First-principles data

Formula; Case; Functional; Remark; Result
bare Cu(111); "reaction HfCl4 → HfCl3* + Cl* at a full inhibitor layer of 1,3-diisopropylimidazol-2-ylidene (bound by IiPr → IiPr*; 1.3 per nm²), less one molecule per cell,, 1.48 nm² cell, gas at 10 Pa"; transition-state theory on rev-vdW-DF2//r2SCAN+rVV10; "not checked against measurements; with estimated vibrations"; "Arrhenius parameter Ea for the rate constant from the adsorbed state at 250 °C 0.23 eV; log10(k/s⁻¹) from the adsorbed state at 250 °C 10.9; log10 of the reverse rate constant in s⁻¹ at 250 °C 11.4; base-10 logarithm of the per-site forward rate in s⁻¹ at 250 °C, assuming no reverse reaction 4.1"
Ge(100)-(2×1):H with one H per dimer atom; reaction Mo(CO)6 → Mo(CO)5* + CO, cell footprint 1.28 nm², gas pressure set to 10 Pa; transition-state theory on r2SCAN+rVV10; this method missed its lab check on sticking probabilities; "Arrhenius parameter Ea for the rate constant from the adsorbed state at 250 °C 1.34 eV; log10 of the first-order pre-exponential factor for reaction of the adsorbed species in s⁻¹ at 250 °C 13.7; log10(k/s⁻¹) from the adsorbed state at 250 °C 0.7; log10 of the reverse rate constant in s⁻¹ at 250 °C 7.0; log10 of the reaction probability per impingement at T = 250 °C -12.7"
bare Mo(110); "reaction [C4H12O3Si]* + Mo(CO)6 → [C4H12O3Si]Mo(CO)5* + CO at a full inhibitor layer of butyltrihydroxysilane (bound by Si(nBu)(OH)3 → SiC4H11O3* + ½ H2; 5.2 per nm²), 1.54 nm² cell, gas at 10 Pa"; transition-state theory on rev-vdW-DF2//r2SCAN+rVV10; "not checked against measurements; from a constrained structure, not a true saddle; the reference layer relaxed to a lower form; with estimated vibrations"; "Arrhenius parameter Ea for the rate constant from the adsorbed state at 250 °C 4.91 eV; log10(k/s⁻¹) from the adsorbed state at 250 °C -38.4; log10 of the reaction probability per impingement at T = 250 °C -52.7"
alpha-cristobalite SiO2(101) with 4.9 surface OCH3 sites/nm²; reaction OMe* + MoOCl4 → MoOCl4(OMe)* (bound by one of its O in the place of that OMe), cell footprint 1.63 nm², gas pressure set to 10 Pa; transition-state theory on ωB97M-V//r2SCAN+rVV10; "r2SCAN+rVV10 missed its lab check on sticking probabilities; an unconfirmed saddle; with estimated vibrations"; "Arrhenius parameter Ea for the rate constant from the adsorbed state at 250 °C 1.49 eV; log10(k/s⁻¹) from the adsorbed state at 250 °C -2.5; log10 of the reverse rate constant in s⁻¹ at 250 °C 4.4; base-10 logarithm of the per-site forward rate in s⁻¹ at 250 °C, assuming no reverse reaction -9.0"